## orthorhombic perovskite YGaO3, (001) facet, top layer O, then 2 O and Y
r2SCAN results
position of filled surface states above the valence band edge: 0.11 eV
E_CBM − ESS (lowest unoccupied surface state): 1.55 eV
mean tensile surface stress (τ11 + τ22)/2: 4.4 N/m

## high-temperature clinoenstatite (MgSiO3) [C2/c], (110) surface, ending in O over Mg
r2SCAN results
position of filled surface states above the valence band edge: 0.68 eV
mean tensile surface stress (τ11 + τ22)/2: 1.3 N/m

## LiTbO2 [Pnma], (011) facet, top layer O, then Li
r2SCAN results
remark: 4f levels left out
position of filled surface states above the valence band edge: 0.51 eV
E_CBM − ESS (lowest unoccupied surface state): 1.02 eV
mean tensile surface stress (τ11 + τ22)/2: 0.6 N/m

## Gd2IrO6 [P212121], (010) surface, ending in Gd over O
r2SCAN results
position of filled surface states above the valence band edge: 0.20 eV
E_CBM − ESS (lowest unoccupied surface state): 0.26 eV
mean tensile surface stress (τ11 + τ22)/2: -0.1 N/m

## BaZn(CN2)2 [Pbca], (010) facet, top layer N, then Ba
r2SCAN results
position of filled surface states above the valence band edge: 0.31 eV
E_CBM − ESS (lowest unoccupied surface state): 0.65 eV
mean tensile surface stress (τ11 + τ22)/2: -0.8 N/m

## NaGdSe2 [R-3m], (10-11) surface, ending in half a plane of Na over Se
r²SCAN+rVV10 results
position of filled surface states above the valence band edge: 0.10 eV
mean tensile surface stress (τ11 + τ22)/2: 0.1 N/m

## BiMnGeO5 [C2/c], (110) facet, top layer O, then GeO
r²SCAN+U results
position of filled surface states above the valence band edge: 0.16 eV
E_CBM − ESS (lowest unoccupied surface state): 0.34 eV
mean tensile surface stress (τ11 + τ22)/2: 3.0 N/m

## yttrium metaphosphate [P21/m], (001) facet, top layer YO, then O and 2 O
r2SCAN results
position of filled surface states above the valence band edge: 0.90 eV
E_CBM − ESS (lowest unoccupied surface state): 1.14 eV
mean tensile surface stress (τ11 + τ22)/2: -0.1 N/m

## Ba2VO4 [I4/mmm], (100) facet, top layer Ba2VO4, then Ba2VO4
r²SCAN+U results
position of filled surface states above the valence band edge: 0.67 eV
E_CBM − ESS (lowest unoccupied surface state): 0.16 eV
mean tensile surface stress (τ11 + τ22)/2: 0.7 N/m

## Rb2Se5 [P212121], (100) facet, top layer a half layer of Se, then Rb
r²SCAN+rVV10 results
position of filled surface states above the valence band edge: 0.31 eV
E_CBM − ESS (lowest unoccupied surface state): 0.52 eV
mean tensile surface stress (τ11 + τ22)/2: 0.3 N/m

## double perovskite Ca2FeSbO6, (010) facet, top layer 2 O, then Ca
r²SCAN+U results
position of filled surface states above the valence band edge: 0.63 eV
mean tensile surface stress (τ11 + τ22)/2: 0.6 N/m

## LiYSiO4 [P21/c], (12-1) facet, top layer Li, then O, O, 2 O, 2 O, O, O and LiY2Si2
r2SCAN results
position of filled surface states above the valence band edge: 0.49 eV
E_CBM − ESS (lowest unoccupied surface state): 0.40 eV
mean tensile surface stress (τ11 + τ22)/2: 0.9 N/m

## ErVO4 [I41/amd], (100) surface, ending in O over ErVO2
r2SCAN results
remark: 4f levels left out
position of filled surface states above the valence band edge: 0.39 eV
mean tensile surface stress (τ11 + τ22)/2: 1.6 N/m

## Al4TiO8 [C2/m], (71-1) facet, top layer Al4TiO8, then Al4TiO8
r2SCAN results
position of filled surface states above the valence band edge: 1.01 eV
mean tensile surface stress (τ11 + τ22)/2: -1.7 N/m

## Ba2LaInTe5 [Cmc21], (100) surface, ending in Ba2LaInTe5 over Ba2LaInTe5
r²SCAN+rVV10 results
position of filled surface states above the valence band edge: 0.20 eV
mean tensile surface stress (τ11 + τ22)/2: 0.4 N/m

## palmierite-type Ba3Nb2O8 [R-3m], (01-15) surface, ending in O over 2 O
r2SCAN results
position of filled surface states above the valence band edge: 0.25 eV
E_CBM − ESS (lowest unoccupied surface state): 0.27 eV
mean tensile surface stress (τ11 + τ22)/2: 0.7 N/m